At the transition-state theory on r2SCAN+rVV10 level, one S atom on free-standing graphene with a six-atom hole (one ring) whose 6 rim atoms each carry one F (remark: not checked against measurements; the atom probably desorbs more easily than it passes; rough, by a factor of ten or more; no tunnelling) shows a log10 of the rate of crossing the barrier through the sheet in s⁻¹ (from where it lands, 25 °C) of -21.9, a log10 of the prefactor for crossing the barrier through the sheet in s⁻¹ (from where it lands, 25 °C) of 12.7, a log10 of the rate of crossing the barrier through the sheet in s⁻¹ (from where it lands, 400 °C) of -2.6 and a log10 of the prefactor for crossing the barrier through the sheet in s⁻¹ (from where it lands, 400 °C) of 12.7.
At the transition-state theory on RPBE-D3(0) on r2SCAN+rVV10 geometries level, one O2 molecule on free-standing monolayer h-BN with a ten-atom hole (two fused rings) whose 8 rim atoms each carry one H (the relaxed defect's two sides differ, and one is called the upper) (remark: not checked against measurements; the molecule can also react with the sheet; rough, by a factor of ten or more; no tunnelling) shows a log10 of the rate of crossing the barrier through the sheet in s⁻¹ (per opening, from the gas at 1 bar, 25 °C) of 7.1 and a log10 of the rate of crossing the barrier through the sheet in s⁻¹ (per opening, from the gas at 1 bar, 400 °C) of 6.9.
According to transition-state theory on RPBE-D3(0) on r2SCAN+rVV10 geometries, a single sulfur atom on a suspended single-layer 1H-WSe₂ membrane with one selenium atom missing from its upper side (remark: not checked against measurements; bonds of the sheet break open; the atom probably desorbs more easily than it passes; rough, by a factor of ten or more; no tunnelling) has a log10 of the rate of crossing the barrier through the sheet in s⁻¹ (from where it lands from above, 25 °C) of -100.1 and a log10 of the rate of crossing the barrier through the sheet in s⁻¹ (from where it lands from above, 400 °C) of -37.1.
According to transition-state theory on r2SCAN+rVV10, one Se atom on free-standing graphene with an O-substituted divacancy (4 rim atoms replaced) (remark: not checked against measurements; bonds of the sheet break open; the atom probably desorbs more easily than it passes; rough, by a factor of ten or more; no tunnelling) has a log10 of the rate of crossing the barrier through the sheet in s⁻¹ (from where it lands, 25 °C) of -24.1, a log10 of the prefactor for crossing the barrier through the sheet in s⁻¹ (from where it lands, 25 °C) of 11.9, a log10 of the rate of crossing the barrier through the sheet in s⁻¹ (from where it lands, 400 °C) of -4.0 and a log10 of the prefactor for crossing the barrier through the sheet in s⁻¹ (from where it lands, 400 °C) of 12.0.